Computed values

At the r2SCAN + spin-orbit coupling level, LaFeC (space group C2/m) shows an anisotropy constant K of 0.11 MJ/m³ and a magnetic anisotropy ΔE of 0.037 meV per magnetic atom.

At the r2SCAN + spin-orbit coupling level, CoCrPt2 (space group #139) shows an anisotropy constant K of 4.17 MJ/m³ and a magnetic anisotropy ΔE of 0.72 meV per magnetic atom.

At the r2SCAN + spin-orbit coupling level, Ir3NiRh3 (space group #176) shows an anisotropy constant K of 2.79 MJ/m³, a magnetic anisotropy ΔE of 1.7 meV per magnetic atom, a magnetocrystalline anisotropy field μ₀H_A of 28 T, a magnetic hardness parameter √(K/(μ₀M_s²)) of 7.60 and a BH_max limit of 12 kJ/m³.

According to r2SCAN + spin-orbit coupling, CoHfPtRh (space group #47) has an anisotropy constant K of 0.84 MJ/m³, a magnetic anisotropy ΔE of 0.31 meV per magnetic atom, a magnetocrystalline anisotropy field μ₀H_A of 6.3 T, a magnetic hardness parameter √(K/(μ₀M_s²)) of 3.06 and a BH_max limit of 22 kJ/m³.

At the r2SCAN + spin-orbit coupling level, FeMnRh6 (space group #123) shows an anisotropy constant K of -0.96 MJ/m³ and a magnetic anisotropy ΔE of -0.33 meV per magnetic atom.

According to r2SCAN + spin-orbit coupling, K2MnS2 (space group #72) has an anisotropy constant K of 0.0061 MJ/m³.

At the r2SCAN + spin-orbit coupling level, Ta4Nb3Co6 (space group R-3m) shows an anisotropy constant K of 1.22 MJ/m³ and a magnetic anisotropy ΔE of 0.24 meV per magnetic atom.

At the r2SCAN + spin-orbit coupling level, PdPt9Ru2 (space group #123) shows an anisotropy constant K of 3.03 MJ/m³ and a magnetic anisotropy ΔE of 1.7 meV per magnetic atom.